Computed values

According to HSE06, Hf on In's site next to interstitial O in InGaZnO4 (P2/m) (Ga and Zn ordered in rows, charge 0, spin 1/2, on the In site with 6 O at a mean 2.19 Å, about Cs symmetry, nucleus: In with 6 O at 2.08 to 2.31 Å, 2.08 Å from the atom with the most spin, mean of 2 alike) (remark: this charge is never the stable one; the isotropic part lacks core polarization) has a principal ¹¹⁵In hyperfine coupling constant of smallest magnitude of -92.2 MHz, an intermediate-magnitude principal value of the ¹¹⁵In hyperfine tensor of -93.2 MHz and a largest-magnitude principal value of the ¹¹⁵In hyperfine tensor of -96.6 MHz.

At the HSE06 level, a defect pair of substitutional F on the O site and substitutional N on the O site in bixbyite indium oxide (Ia-3) (charge +1, spin 1/2, about C1 symmetry, nucleus: In with 1 N at 2.11 Å, 4 O at 2.16 to 2.19 Å and 1 F at 2.28 Å, 2.11 Å from the atom with the most spin) (remark: the isotropic part lacks core polarization) shows a principal ¹¹⁵In hyperfine coupling constant of smallest magnitude of -224 MHz, an intermediate-magnitude principal value of the ¹¹⁵In hyperfine tensor of -228 MHz and a largest-magnitude principal value of the ¹¹⁵In hyperfine tensor of -236 MHz.